crystal, case, theory, remark, quadrupole coupling C_Q of ¹¹⁵In [MHz], field-gradient asymmetry η
amorphous InGaZnO4, "In atom (bonded to 6 O; to 5 O without the defect; 3.83 Å from the defect) at interstitial H (charge -1; as H on metal; nearest metals Ga at 1.6 Å, Zn at 2.0 Å, Ga at 2.8 Å, In at 3.0 Å and Ga at 3.3 Å)", r2SCAN meta-GGA, "such values missed their lab check, which had only other elements; a learned potential made the glass; usually not the lowest form at this charge; includes a lasting rearrangement of the glass", 232, 0.72